DFT results

| crystal | symmetry | method | result |
|---|---|---|---|
| orthorhombic Tl2AgCuTe2 | Pmc2_1 | HSE | calculated E_g^dir 1.34 eV |
| orthorhombic KLi2As | Pmmn | HSE | ΔH_f -0.7 eV/atom |
| orthorhombic LiCrO2 | Cmc2_1 | r²SCAN | density ρ 4.26 g/cm^3; E_hull (compound itself excluded from the hull) 32 meV atom⁻¹; E_coh per atom 5.08 eV/atom |
| Cs2ThO3 | P63/mcm | r²SCAN+rVV10 | net magnetization 0.0 μ_B/atom |
| Na3Mn4AgBi4 | I4mm | r²SCAN+rVV10 | current spin polarization P (maximized over direction) 15 %; largest altermagnetic splitting between spin-up and spin-down bands 0.26 eV; mean altermagnetic band splitting 0.052 eV; stabilization energy of the best altermagnetic state over the best non-altermagnetic state 0.0 meV per magnetic atom |
| tetragonal Cs2PdBi2 | P4/mmm | GGA-PBE | density ρ 5.53 g/cm^3; E_hull (compound itself excluded from the hull) 119 meV atom⁻¹; E_coh per atom 2.33 eV/atom; Fermi-level density of states 0.64 per eV per atom |
| tetragonal ThBi2 | P4/nmm | r²SCAN+rVV10 | bulk modulus B 72 GPa |
| RbMnCl3 | P6322 | r²SCAN+U | net magnetization 0.0 μ_B/atom |